When the reaction O-HfCl3* + MeOH → O-HfCl2(OMe)* + HCl (co-reactant's ligand exchange; following O-H* + HfCl4 → O-HfCl3* + HCl; the grafted Hf is bonded to one O and one OH of the surface) on hydroxylated α-cristobalite SiO2(101) with 4.9 single silanols per nm² (1.63 nm² surface cell) is calculated with transition-state theory on RPBE//r2SCAN+rVV10 (remark: r2SCAN+rVV10 missed its lab check on barriers; the products lie above the transition state), the log10 of the rate constant in s⁻¹ from the adsorbed state at 400 °C is 6.8.

When the etch step (*Si)(*SiH)SiF2 + HF(g) + H2O(g) → (*Si)SiF3 + *SiH2 + H2O(g) (HF breaking the Si-Si chain bond, with H2O as the proton's relay; once the site has reacted with 1 HF) on H-covered Si(110) with one adatom bound to each topmost Si (1.25 nm² surface cell) is calculated with transition-state theory on RPBE//r2SCAN+rVV10 (remark: r2SCAN+rVV10 missed its lab check on barriers; a lower path may exist), the log10 of the rate constant in s⁻¹ for reaction from the adsorbed state at 25 °C is -15.8 and the log10 of the rate constant in s⁻¹ for reaction from the adsorbed state at 250 °C is -4.4.

When the reaction Si3H8(g) + H* → SiH3* + Si2H6(g) (exchange with a surface group; the molecule's Si atom gives one of its own H atoms to the leaving group, and takes the surface's) at a surface Si atom on unrelaxed (coherent) Si0.5Ge0.5(001)-(2×1) layer with the in-plane lattice of Si, −2.0% strain, H-terminated surface (2.36 nm² surface cell) is calculated with transition-state theory on r2SCAN+rVV10 (remark: not checked against measurements; a higher saddle may lie on the way; one random arrangement of the alloy), the log10 of the rate constant in s⁻¹ from the adsorbed state at 800 °C is 3.9 and the log10 of the rate constant in s⁻¹ from the adsorbed state at 1000 °C is 5.3.